{"formula": "amorphous InGaZnO₄", "case": "Ga atom (bonded to 4 O; 3.74 Å from the defect) at an O vacancy (charge 0; the missing O was bonded to 1 Ga and 3 Zn; nearest metals Ga at 1.5 Å, Zn at 1.5 Å, Zn at 2.6 Å, Zn at 2.7 Å and Ga at 3.6 Å)", "xc": "HSE06 on r2SCAN geometries", "remark": "such values missed their lab check; a learned potential made the glass", "quadrupole coupling C_Q of ⁷¹Ga [MHz]": 15.7}